First-principles data

DD-RSH-CAM predicts that Se_O in tetragonal germanium dioxide (remark: this charge state isn't settled) has a distance from the Se atom to its nearest neighbour, O (charge +4) of 1.74 Å, a displacement of the Se atom from the lattice site (charge +4) of 1.27 Å, a distance from the Se atom to its nearest neighbour, Ge (charge +1) of 2.22 Å, a displacement of the Se atom from the lattice site (charge +1) of 0.23 Å, a distance from the Se atom to its nearest neighbour, Ge (charge 0) of 2.19 Å and a displacement of the Se atom from the lattice site (charge 0) of 0.44 Å.